| compound | symmetry | theory | Sommerfeld coefficient γ in r2SCAN, with any correction for spin-orbit coupling [mJ/(mol K²)] | superconducting temperature by anisotropic Eliashberg theory in r2SCAN, with any correction for spin-orbit coupling [K] | electron-phonon coupling λ | superconducting temperature by isotropic Eliashberg theory [K] | spread of the superconducting gap over the Fermi surface in r2SCAN, with any correction for spin-orbit coupling [%] | London penetration depth without defects in r2SCAN, with any correction for spin-orbit coupling [nm] |
|---|---|---|---|---|---|---|---|---|
| Ca2Pd3Sb4 | I4/mmm | Eliashberg theory (on r2SCAN's linear response, with PBEsol's spin-orbit correction) | 15.96 | 2.6 | 0.70 | 2.2 | 84 | 71 |